DFT results

| Compound | System | Method | Remark | Mean position of the minority-spin Ta d resonance in the conduction band with respect to the valence band top [eV] | Lowest energy of the minority-spin Ta d-like level lying in the conduction band, measured from the valence-band maximum [eV] | Maximum energy of the minority-spin Ta d level within the conduction band above the VBM [eV] | Degree of filling of the minority-spin tantalum d impurity level lying in the conduction band [%] | Share on Ta of the minority-spin Ta d level in the conduction band [%] |
|---|---|---|---|---|---|---|---|---|
| α-Ga2O3 (R-3c) with Ta on 6.25% of the Ga sites (2.6×10²¹ cm⁻³) | periodic array of neutral dopants, at the undoped r2SCAN lattice, no spin-orbit coupling | r²SCAN | not checked against measurements; dopant states pin the Fermi level, so the carrier count is an estimate | 6.34 | 5.92 | 6.79 | 0.0 | 63 |